Simulation summary

We ran HSE06 on Y3Ru2In (P4/mmm) (remark: without LO-TO splitting) and found that its highest-frequency Γ mode without LO–TO splitting is 220 cm⁻¹.
We ran r2SCAN+D3(BJ) on VTeS (P2/m) (AFM stacking of FM (010) layers) and found that its density of electronic states g(E) within roughly 0.4 eV on either side of the Fermi level is 0.585 states/eV per atom, its near-EF spin polarization is 3.25 %, its largest local spin magnetic moment μ_spin is 1.252 Bohr magnetons and its energy difference E − EFM (reference initialized as FM) is 8.29 meV per V atom.
We ran PBEsol+DMFT on Hf2Ir2Co2InGa (P-4m2) (ordered P-4m2 structure with 67% unlike-atom pairs) and found that its largest lasting magnetic moment of any d shell in the paramagnetic regime is 0.308 Bohr magnetons, its largest unscreened (instantaneous) d-shell local moment is 1.449 Bohr magnetons and its quasiparticle mass enhancement factor m*/mb is 1.366.
We ran PBEsol+SOC on CoFe7 (Fm-3m) (remark: doubtful) and found that its density of electronic states g(E) within roughly 0.2 eV on either side of the Fermi level is 1.499 states/eV per atom, its largest local spin magnetic moment μ_spin is 1.604 Bohr magnetons and its maximum absolute site-resolved orbital moment m_orb is 0.046 Bohr magnetons.
When Ni5Ag3In4 (P3m1) (uniaxial [11-20] strain of +4.5%) is calculated with PBEsol, the mean atomic volume is 15 Å³/atom.
We ran vdW-DF on Tl2Rb2TeSe (C2/c) (remark: doubtful: it includes the strain energy of another functional's geometry) and found that its E_f is -0.8 eV/atom.
When Fe3PtNi4 (C2/m) is calculated with r²SCAN, the density of electronic states g(E) within roughly 0.2 eV on either side of the Fermi level is 0.502 states/eV per atom, the near-EF spin polarization is -44.61 % and the largest local spin magnetic moment μ_spin is 3.043 Bohr magnetons.
We ran PBEsol+DMFT on Sc3Ni (Cmcm) and found that its largest lasting magnetic moment of any d shell in the paramagnetic regime is 0.053 Bohr magnetons, its largest unscreened (instantaneous) d-shell local moment is 1.019 Bohr magnetons and its quasiparticle mass enhancement factor m*/mb is 1.023.